Calculations on an O atom (neighbours Zn at 2.09 Å (which has 3 O), In at 2.10 Å (6 O), In at 2.25 Å (5 O), In at 2.33 Å (6 O); 2.57 Å from the defect) at an O vacancy (charge 0; the missing O was bonded to 1 In, 1 Ga and 2 Zn; nearest metals Zn at 1.5 Å, Ga at 2.0 Å, Zn at 2.3 Å, In at 2.9 Å and Ga at 3.3 Å) in amorphous InGaZnO4 with LAK on r2SCAN geometries (remark: such values missed their lab check; a learned potential made the glass) yield a ¹⁷O C_Q of 1.91 MHz and an asymmetry parameter η of the electric field gradient tensor of 0.17.
With rev-vdW-DF2//r2SCAN+rVV10, we obtain for an inhibitor layer of pivalic acid (bound by tBuCOOH + OH* → C5H9O2* + H2O) on methylated amorphous SiO2 with 2.8 Si-CH3/nm² and 1.4 OH/nm² (model of SiOCH) (surface cell area 1.45 nm²) (remark: r2SCAN+rVV10 missed its lab check on layers' densities and losses; another form might fill its gaps; one patch of a glass that a learned potential made; the slab may have a lower form; this layer may not form) a differential reaction energy per molecule between coverages of 0 and 0.7 nm⁻² of -0.08 eV and a differential reaction energy per molecule between coverages of 0.7 and 1.4 nm⁻² of 0.54 eV.